With HSE06 (partly with r2SCAN force constants) + T-matrix and Boltzmann transport, we obtain for substitutional manganese in carbon (C) (#227) (defect charge +1, spin moment 2 μ$_B$, phonon-electron scattering not included) (remark: the same calculation in r2SCAN missed its lab check on dopants that give free carriers; leaves out scattering by the defect's spin or reorientation; rough, as it's largely extrapolated to long waves; from a small supercell, whose images affect the defect strongly) a k$_L$ (300 K, defect conc. 1e21 cm⁻³) of 188 W/m·K.
Calculations on Fe on In's site in zinc-blende InP (F-43m) (neutral, 5 unpaired electrons) with r2SCAN + T-matrix and Boltzmann transport (remark: this method missed its lab check; leaves out scattering by the defect's spin or reorientation) yield a lattice thermal conductivity at 300 K for a defect concentration of 1 × 10¹⁷ cm⁻³ of 64.1 W/m·K, a lattice thermal conductivity at 300 K for a defect concentration of 1 × 10¹⁸ cm⁻³ of 63.5 W/m·K, a κ$_{lat}$(300 K) at a defect concentration of 1×10¹⁹ cm⁻³ of 57.9 W/m·K, a lattice thermal conductivity at 300 K for a defect concentration of 1 × 10²⁰ cm⁻³ of 36.2 W/m·K and a k$_L$ (300 K, defect conc. 1e21 cm⁻³) of 15.1 W/m·K.